Calculated properties

According to PBEsol+DMFT, TaZrCrC3 (Imm2) has a maximum PM-phase persistent d-shell moment of 2.031 Bohr magnetons and a largest instantaneous d-shell moment m_inst of 2.619 Bohr magnetons.

According to PBEsol+DMFT, Al4CuCoO8 (F-43m) has a maximum PM-phase persistent d-shell moment of 2.850 Bohr magnetons and a largest instantaneous d-shell moment m_inst of 2.875 Bohr magnetons.

At the PBEsol+DMFT level, Ti3CoS6 (R3) (R3 order with 55% unlike pairs) shows a maximum PM-phase persistent d-shell moment of 1.667 Bohr magnetons and a largest instantaneous d-shell moment m_inst of 1.817 Bohr magnetons.

According to PBEsol+DMFT, AlTi4C2N3 (R3m) has a maximum PM-phase persistent d-shell moment of 0.153 Bohr magnetons, a largest instantaneous d-shell moment m_inst of 1.485 Bohr magnetons and a quasiparticle mass enhancement 1/Z of 1.167.

At the PBEsol+DMFT level, CoGe2 (I4/mmm) shows a maximum PM-phase persistent d-shell moment of 0.162 Bohr magnetons, a largest instantaneous d-shell moment m_inst of 1.402 Bohr magnetons and a quasiparticle mass enhancement 1/Z of 1.290.

According to PBEsol+DMFT, MnFe6Ni7 (P4/mmm) has a maximum PM-phase persistent d-shell moment of 2.384 Bohr magnetons and a largest instantaneous d-shell moment m_inst of 2.901 Bohr magnetons.

At the PBEsol+DMFT level, Cr4CP3 (C2) (pressurized to 12 GPa) shows a maximum PM-phase persistent d-shell moment of 0.210 Bohr magnetons, a largest instantaneous d-shell moment m_inst of 1.891 Bohr magnetons and a quasiparticle mass enhancement 1/Z of 1.251.

At the PBEsol+DMFT level, NaPrRuH6 (P42/mmc) shows a maximum PM-phase persistent d-shell moment of 0.000 Bohr magnetons and a largest instantaneous d-shell moment m_inst of 1.278 Bohr magnetons.